At the r²SCAN level, the (211) face of L12 AlPt₃ shows a work function φ of 5.00 eV.
At the r²SCAN level, the (031) face of CoFeHo in Imma, orthorhombic shows a work function φ of 3.25 eV.
At the r²SCAN level, the (11-22) surface of Y5Si3H in P63/mcm shows a work function φ of 3.28 eV.
According to r²SCAN, the (110) face of Co₂Fe in I4/mmm, tetragonal has a work function φ of 4.86 eV.
At the r2SCAN+rVV10 level, the (110) surface of In2Ga in I4/mcm shows a work function φ of 4.04 eV.
According to r2SCAN+rVV10, the (100) face of Cd₄Pt₂Sr in P4₂/mnm, tetragonal has a work function φ of 2.96 eV.
At the r²SCAN level, the (112) face of Sn₄PtCo in P4/mmm, tetragonal (without spin polarization) shows a work function φ of 4.57 eV.
At the r²SCAN level, the (0001) surface of Hf4C3O in R-3m shows a work function φ of 4.29 eV.
At the r²SCAN level, the (0001) face of Ga₃Cu₅Sc₂ in R3̄m, rhombohedral shows a work function φ of 4.21 eV.
At the r²SCAN level, the (102) face of CuCo₂Ge₂ in Pnma, orthorhombic shows a work function φ of 4.66 eV.
According to r²SCAN, the (101̄3) face of Al₂Co₃Fe in P3̄m1, trigonal has a work function φ of 4.58 eV.
According to r²SCAN, the (110) face of AuCu3-type Sn₃Y in Pm3̄m, cubic has a work function φ of 3.69 eV.